an optimally tuned hybrid (PBE-based) predicts that tetragonal CsCd₄As₃ in P4/mmm has a tuned share of exact exchange at short range of 21.7 % and a spread of the Wannier function that it's tuned on of 4.28 Å².
an optimally tuned hybrid (PBE-based) predicts that AgAlTe2 in I-42d has a tuned share of exact exchange at short range of 34.7 % and a spread of the Wannier function that it's tuned on of 3.10 Å².
an optimally tuned hybrid (PBE-based) predicts that Ga2SiS in I-42d has a tuned share of exact exchange at short range of 23.7 % and a spread of the Wannier function that it's tuned on of 2.48 Å².
an optimally tuned hybrid (PBE-based) gives BaS3 in P-421m a tuned share of exact exchange at short range of 28.5 % and a spread of the Wannier function that it's tuned on of 2.43 Å².
an optimally tuned hybrid (PBE-based) predicts that tetragonal Mg₂Cd₂Te₃Se in P4̄m2 has a tuned share of exact exchange at short range of 40.5 % and a spread of the Wannier function that it's tuned on of 2.87 Å².
an optimally tuned hybrid (PBE-based) gives cubic ZnSc₂S₄ in Fd3̄m a tuned share of exact exchange at short range of 30.7 % and a spread of the Wannier function that it's tuned on of 2.20 Å².
an optimally tuned hybrid (PBE-based) gives chalcopyrite AgInS₂ a tuned share of exact exchange at short range of 27.0 % and a spread of the Wannier function that it's tuned on of 2.18 Å².
an optimally tuned hybrid (PBE-based) predicts that InAl4Sb5 in Imm2 has a tuned share of exact exchange at short range of 27.7 % and a spread of the Wannier function that it's tuned on of 4.29 Å².
an optimally tuned hybrid (PBE-based) predicts that orthorhombic Sn₂(BF₄)F₃ in Pnma has a tuned share of exact exchange at short range of 55.2 % and a spread of the Wannier function that it's tuned on of 1.74 Å².
an optimally tuned hybrid (PBE-based) predicts that Ag3AsS4 in Pmn21 has a tuned share of exact exchange at short range of 25.3 % and a spread of the Wannier function that it's tuned on of 3.21 Å².
an optimally tuned hybrid (PBE-based) predicts that orthorhombic Li₂HfSe₂S in Immm has a tuned share of exact exchange at short range of 33.6 % and a spread of the Wannier function that it's tuned on of 2.47 Å².
an optimally tuned hybrid (PBE-based) gives HgIn4P4S in R3m a tuned share of exact exchange at short range of 23.7 % and a spread of the Wannier function that it's tuned on of 3.67 Å².
an optimally tuned hybrid (PBE-based) gives ottemannite Sn₂S₃ a tuned share of exact exchange at short range of 21.5 % and a spread of the Wannier function that it's tuned on of 2.61 Å².
an optimally tuned hybrid (PBE-based) predicts that Sr2ZnMoO6 in I4/m has a tuned share of exact exchange at short range of 20.0 % and a spread of the Wannier function that it's tuned on of 1.35 Å².
an optimally tuned hybrid (PBE-based) predicts that wurtz-kesterite Ag₂ZnSiS₄ has a tuned share of exact exchange at short range of 30.2 % and a spread of the Wannier function that it's tuned on of 2.26 Å².
an optimally tuned hybrid (PBE-based) predicts that PbSb2O6-type CaSb2O6 in P-31m has a tuned share of exact exchange at short range of 26.8 % and a spread of the Wannier function that it's tuned on of 0.93 Å².
an optimally tuned hybrid (PBE-based) predicts that monoclinic K₂In₂Te₃ in C2/m has a tuned share of exact exchange at short range of 35.7 % and a spread of the Wannier function that it's tuned on of 3.07 Å².
an optimally tuned hybrid (PBE-based) gives tetragonal CuCd₂InS₄ in I4̄ a tuned share of exact exchange at short range of 26.6 % and a spread of the Wannier function that it's tuned on of 0.73 Å².
an optimally tuned hybrid (PBE-based) predicts that orthorhombic MgSnAsP in I2₁2₁2₁ has a tuned share of exact exchange at short range of 27.4 % and a spread of the Wannier function that it's tuned on of 3.06 Å².
an optimally tuned hybrid (PBE-based) gives tetragonal Al₂GeSe in I4̄2d a tuned share of exact exchange at short range of 27.6 % and a spread of the Wannier function that it's tuned on of 3.98 Å².
an optimally tuned hybrid (PBE-based) gives Cs2AgVS4 in Fddd a tuned share of exact exchange at short range of 30.6 % and a spread of the Wannier function that it's tuned on of 7.91 Å².
an optimally tuned hybrid (PBE-based) predicts that ZrSn2O6 in P42/mnm has a tuned share of exact exchange at short range of 25.4 % and a spread of the Wannier function that it's tuned on of 0.96 Å².
an optimally tuned hybrid (PBE-based) predicts that Na2AgSb in Cmcm has a tuned share of exact exchange at short range of 36.9 % and a spread of the Wannier function that it's tuned on of 3.73 Å².
an optimally tuned hybrid (PBE-based) gives Li3W2N5 in I41 a tuned share of exact exchange at short range of 18.0 % and a spread of the Wannier function that it's tuned on of 1.69 Å².
an optimally tuned hybrid (PBE-based) gives CdZn3Se4 in P-43m a tuned share of exact exchange at short range of 33.3 % and a spread of the Wannier function that it's tuned on of 2.93 Å².
an optimally tuned hybrid (PBE-based) predicts that monoclinic SnO(SO₄) in C2/c has a tuned share of exact exchange at short range of 27.1 % and a spread of the Wannier function that it's tuned on of 1.02 Å².
an optimally tuned hybrid (PBE-based) gives rhombohedral AgAsO₃ in R3̄ a tuned share of exact exchange at short range of 40.4 % and a spread of the Wannier function that it's tuned on of 0.73 Å².
an optimally tuned hybrid (PBE-based) predicts that tetragonal LiAlTe₂ in I4̄2d has a tuned share of exact exchange at short range of 40.4 % and a spread of the Wannier function that it's tuned on of 2.79 Å².
an optimally tuned hybrid (PBE-based) gives triclinic Cd₇Zn₈SnSe₈S₈ in P1 a tuned share of exact exchange at short range of 30.6 % and a spread of the Wannier function that it's tuned on of 4.93 Å².
an optimally tuned hybrid (PBE-based) predicts that RbYTe2 in P63/mmc has a tuned share of exact exchange at short range of 41.1 % and a spread of the Wannier function that it's tuned on of 3.30 Å².
an optimally tuned hybrid (PBE-based) gives rhombohedral Mg₃MoO₆ in R3̄ a tuned share of exact exchange at short range of 23.5 % and a spread of the Wannier function that it's tuned on of 1.08 Å².
an optimally tuned hybrid (PBE-based) predicts that B2AsP in I-42d has a tuned share of exact exchange at short range of 23.6 % and a spread of the Wannier function that it's tuned on of 3.05 Å².